Simulation summary

HSE06 gives Cs2Pb2O3 (R-3m, #166) a calculated direct band gap of 2.09 eV, a calculated energy gap including spin-orbit interaction of 1.56 eV, a volumetric mass density of 6.23 g/cm^3 and a signed distance to the hull of all other phases (positive above) of 13 meV atom⁻¹. perturbation theory (r²SCAN) gives Bi2SeS2 (Pnma, #62) an electronic relative permittivity ε_el provided to AMSET of 12.8. r2SCAN predicts that SrMgZnN2 (P3, #143) has an E_f of -0.7 eV/atom. r2SCAN predicts that Ca3InO (Pm-3m, #221) has a volumetric mass density of 3.63 g/cm^3, a signed distance to the hull of all other phases (positive above) of -7 meV atom⁻¹ and a DOS(E_F) of 0.62 per eV per atom.